DFT results

Si(NH2)3(NHBH2) + H2O reaction yielding BH2(NH2) + Si(OH)(NH2)3 in water, 1 M undissociated species in pure water, implicit solvent only by DLPNO-CCSD(T)/CBS//B3LYP-D4 plus ωB97M-V/SMD solvation (remark: checked against only a few measurements) -> Gibbs free energy of reaction at 25 °C -55.4 kJ/mol
β-Si3N4, interstitial iron atom, charge 0, spin 1, about S6 symmetry, nucleus: Si with 4 N at 1.73 to 1.74 Å, 4.53 Å from the atom with the most spin, mean of 6 alike by HSE06 -> ∫(ρ↑ − ρ↓) dV over the atom's Voronoi cell -0.002 electrons, p contribution to the site's PAW-sphere spin magnetisation -0.001 electrons
Rh + Rh system (two neutral atoms in free space), lowest electronic state found, unrestricted calculation by scalar-relativistic CCSD(T) (remark: unlike r2SCAN's) -> number of unpaired electrons (nα − nβ) at r = 1.2 Å 0.00, number of unpaired electrons (nα − nβ) at r = 1.3 Å 0.00
Cl-atom loss on electron ionization of gaseous SnClBr2 (products: SnBr2⁺ + Cl + 2 e⁻) by ωB97M-V//ωB97X-D3(BJ) (remark: not checked against measurements) -> thermochemical reaction threshold ΔE(0 K) 11.44 eV
isolated B atom on suspended monolayer h-BN with one N monovacancy, at the permeation transition state, relaxed defect with two inequivalent sides, one labeled upper by r²SCAN+rVV10 (remark: changing places with one of the sheet's atoms may be far easier) -> highest harmonic vibrational frequency of the guest (sheet fixed) 1100 1/cm, 2nd highest harmonic wavenumber of the guest with the sheet frozen 1084 1/cm, harmonic frequency of the adsorbate's 3rd highest mode (substrate held fixed) 381 1/cm
K at an Ta site in a-TaN, averaged over the different sites by PBEsol on r²SCAN geometries (remark: not checked against measurements; a learned potential made the glass; some hops differ from the host atom's; some hops don't start from their lowest state; only 2 sites gave a value; sites were chosen for an easy hop of the host's atom) -> binding energy of the solute–V_Ta pair at neighbouring sites (positive = bound) 1.57 eV
bare W(110), full inhibitor layer of 1-octanethiol (bound by OctSH → C8H17S* + ½ H2), 1.48 nm² cell, 6.1 molecules per nm² by r²SCAN+rVV10 -> diameter of the largest gap after removing the most weakly bound molecule 2.8 Å, A_vdW/A_surface, with A_vdW the area covered by the molecules' van der Waals spheres 0.99, largest opening diameter 0.2 Å, mean top-atom height of the adsorbed molecules above the surface 13.2 Å
amorphous In-Ga-Zn-O (In:Ga:Zn = 2:1:2), O atom (neighbours Ga at 1.90 Å (which has 4 O), Zn at 1.97 Å (4 O), Zn at 2.00 Å (4 O), Zn at 2.13 Å (5 O)), non-defective cell, melt-quench realization 3 by LAK ΔSCF on r²SCAN geometries (remark: not checked against measurements; a learned potential made the glass) -> O 1s core-level shift (CLS) from the mean O binding energy in the pristine film 0.51 eV